Computed values

InGaZnO4 (amorphous), O atom (bonded to 1 In, 2 Ga and 1 Zn; to 2 Ga and 1 Zn without the defect; 3.25 Å from the defect) at an O vacancy (charge +2; the missing O was bonded to 1 In, 2 Ga and 1 Zn; nearest metals In at 2.3 Å, Zn at 2.3 Å, Ga at 2.4 Å, Ga at 2.7 Å and Ga at 2.9 Å) | r2SCAN (remark: such values missed their lab check; a learned potential made the glass; includes a lasting rearrangement of the glass) | ¹⁷O NMR quadrupolar coupling parameter C_Q 2.65 MHz | η (EFG) 0.83